Compound, Space group, Case, Functional, Remark, Result
fcc Hg, -, no spin, r²SCAN, -, formation energy 0.02 eV/atom
Ta2Nb2C3As2, P63/mmc, -, r²SCAN, -, magnetic moment 0.00 μB/atom
rhombohedral Y₄O₄TeF₂, R3̄m, -, r²SCAN, -, shear modulus 65 GPa; Young's modulus 167 GPa
trigonal Fe₄NiSi₃, P3̄1m, -, r²SCAN, -, formation energy -0.26 eV/atom
tetragonal KCaNi₄P₄, P4/mmm, -, r²SCAN, -, shear modulus 40 GPa; Young's modulus 98 GPa
triclinic Cu₁₅GaB₁₆Se₁₆S₁₆, P1, -, r2SCANh, -, magnetic moment 0.00 μB/atom
CaNd3Ru4O12, Pm, neutral O vacancy, r²SCAN, 4f moments left out, change of the net moment by a vacancy 0.00 μB
triclinic Zn₂FeRu(P₂O₇)₂, P1̄, (11̄0)-oriented surface, RPBE, relaxed again to a volume 9% larger than its try's, adsorption energy of H by RPBE -0.04 eV